Simulation summary

CsCl-type RuAl | DFT-r2SCAN | r2SCAN electron-phonon resistivity at 300 K in the lowest-resistivity direction, including any SOC correction 6.77 μΩ-cm
Ba$_{4}$Sn$_{2}$Bi$_{5}$ (P2/m, no. 10) | r2SCAN+rVV10, from the Fermi surface | average plasma frequency ω$_{p}$ 3.44 eV
KScS$_{2}$ (R-3m, no. 166), (10-14) slab | r2SCAN+rVV10 | specific surface energy 0.5 J m-2
YAP (YAlO$_{3}$) | r2SCAN0 | static relative permittivity 16 [experiment: static permittivity 16 (orthorhombic, at 1 MHz)]
Ag$_{2}$HgGeTe$_{4}$ (I-4, no. 82) | DFT-HSE06 | lattice thermal conductivity along the most conductive direction at 300 K from the Boltzmann transport equation with HSE06 0.80 W/(m·K)
Ba$_{2}$Co(SO$_{3}$)$_{3}$ (P-1, no. 2) | r2SCAN+U | net magnetic moment μ 0.0 Bohr magnetons per atom
Mn$_{2}$TiO$_{4}$ (P4$_{3}$22, no. 95), temperature: 300, mass of: Ti, mass: 200.0 | Boltzmann equation in r2SCAN+U, with Ti's mass set to 200 (remark: without scattering by spins) | orientation-averaged phonon thermal conductivity at 300 K from the Boltzmann transport equation using r²SCAN+U and a modified mass for one element 5.63 W/(m·K) | κ$_{L}$ along the highest-κ$_{L}$ direction with one element's mass modified (BTE, r²SCAN+U, 300 K) 5.98 W/(m·K) | lowest directional κ$_{L}$ at 300 K (r2SCAN+U, phonon BTE, one element's mass altered) 5.46 W/(m·K) | r²SCAN+U Boltzmann-transport phonon thermal conductivity anisotropy factor (maximum/minimum) at 300 K with one element's atomic mass altered 1.10 | average κ$_{L}$ without isotope scattering at 300 K (r2SCAN+U BTE, one element's mass changed) 5.68 W/(m·K) | κ$_{L}$ along a at 300 K (r2SCAN+U BTE, one element's mass changed) 5.46 W/(m·K)
zinc-blende InSb (F-43m) | HSE06+D3 | formation energy from the elements -0.1 eV atom⁻¹ [experiment: formation enthalpy -30.5 kJ/mol (298.15 K)]
defect chalcopyrite CdGa$_{2}$Se$_{4}$ | a model fitted to full electron-phonon transport (PBEsol, on bands fitted to HSE06's, with spin-orbit coupling) | optimised power factor S²σ for hole doping (directional mean, model calibrated on full matrix elements) 5.2 μW/(cm K²)
TlSb3S5 (P21/c) | AMSET (on r2SCAN's bands) | electron mobility (μ$_{e}$) in the PD 8.6 cm2/V·s | hole drift mobility in the photodiode 6.6 cm2/V·s
Ti$_{4}$GeSi$_{3}$ (P2$_{1}$/m, no. 11) | DFT-r2SCAN | bulk elastic modulus 150 GPa
HgZn$_{3}$Te$_{4}$ (P-43m, no. 215) | r2SCAN+rVV10 | calculated band gap 1.1 eV